Simulation summary

## Fe₂YZn [R3m, No. 160]
DFT-PBEsol results
single-crystal elastic constant C12: 94.94 GPa
single-crystal elastic constant C13: 60.69 GPa
single-crystal elastic constant C33: 124.0 GPa
single-crystal elastic constant C44: 44.42 GPa
largest on-site spin moment: 1.424 μ_B
Poisson's ratio from the Hill-averaged bulk and shear moduli: 0.296

## ScZrCoZn [P4mm]
DFT-PBEsol results
single-crystal elastic constant C12: 88.01 GPa
single-crystal elastic constant C13: 90.51 GPa
single-crystal elastic constant C33: 146.8 GPa
single-crystal elastic constant C44: 47.32 GPa
largest on-site spin moment: 0.665 μ_B
Poisson's ratio from the Hill-averaged bulk and shear moduli: 0.328